{"formula": "half-Heusler TiCoAs", "sg": "F-43m", "xc": "r2SCAN", "compression modulus [GPa]": 177}
{"formula": "K3Tb2ErS6", "sg": "C2/m, #12", "xc": "r2SCAN+rVV10", "Er–S nearest-neighbor distance [Å]": 2.73, "Tb–S nearest-neighbor distance [Å]": 2.76, "K–S nearest-neighbor distance [Å]": 3.15}
{"formula": "ErRhGe", "sg": "Pnma, #62", "xc": "r2SCAN", "Rh–Ge nearest-neighbor distance [Å]": 2.52, "Er–Rh nearest-neighbor distance [Å]": 2.96}
{"formula": "MnCo3Ga2", "sg": "Cmmm, #65", "xc": "r2SCAN", "logarithmic derivative of the magnetic moment with respect to volume": 1.10, "bulk modulus −V(∂P/∂V) [GPa]": 169}
{"formula": "Ca4FeSn8", "sg": "Pmm2, #25", "xc": "r2SCAN", "N(E_F) including spin-orbit coupling [per eV per atom]": 0.55}
{"formula": "SrCa8Sb6", "sg": "R-3, #148", "xc": "r2SCAN+rVV10", "computed lowest direct bandgap including spin-orbit interaction [eV]": 1.62}
{"formula": "NpCl3", "sg": "Cmcm", "xc": "r2SCAN+rVV10", "hole effective mass along [001] [mₑ]": 16, "hole mass along the a-axis [mₑ]": 35}
{"formula": "Na4SmTm3Te8", "sg": "R-3m, #166", "xc": "r2SCAN+rVV10 shifted to the HSE06 gap", "ordinary index n_o at 589 nm (E ⊥ c)": 3.06, "refractive index n_c at 589 nm": 2.73}
{"formula": "La2Ni3PtP4", "sg": "P-4m2, #115", "xc": "r2SCAN", "ε_2^inter(0.5 eV)": 41, "ε_2^inter(0.75 eV)": 44, "ε_2^inter(1 eV)": 31, "ε_2^inter(1.25 eV)": 16, "ε_2^inter(1.5 eV)": 17, "ε_2^inter(2 eV)": 17}
{"formula": "ordered YTe0.5Se0.5", "sg": "R3m, #160", "xc": "r2SCAN+rVV10", "V_zz(Te) [×10²¹ V/m²]": 4.66, "tellurium electric field gradient (EFG) asymmetry parameter": 0.00, "V_zz(Se) [×10²¹ V/m²]": -2.04, "selenium electric field gradient (EFG) asymmetry parameter": 0.00}
{"formula": "Sr4BiNTe", "sg": "I4mm", "xc": "r2SCAN+rVV10 shifted to the HSE06 gap", "ordinary index n_o at 589 nm (E ⊥ c)": 3.18, "refractive index n_c at 589 nm": 2.90}
{"formula": "Ca2FeN2", "sg": "Pnma, #62", "xc": "r2SCAN shifted to the HSE06 gap", "index of refraction along a at a wavelength of 589 nm": 3.57, "refractive index n_b at 589 nm": 2.96, "refractive index n_c at 589 nm": 3.13}
{"formula": "ZnIn2S4", "sg": "I-42m, #121", "xc": "r2SCAN", "energy offset between the first and second valence bands [eV]": 0.00}
{"formula": "Pt2Ag3Zn4", "sg": "C2/m, #12", "xc": "r2SCAN", "R(450 nm) [%]": 48, "R(550 nm) [%]": 77, "R(633 nm) [%]": 81, "R(650 nm) [%]": 81}
{"formula": "La12Ni6P", "sg": "Im-3, #204", "xc": "r2SCAN", "formation energy from the elements [eV per atom]": -0.3}
{"formula": "Mo2C", "sg": "P-31m, #162", "xc": "r2SCAN", "mean Bader basin volume V_Bader of Mo [Å3]": 14.0, "mean Bader basin volume V_Bader of C [Å3]": 9.2}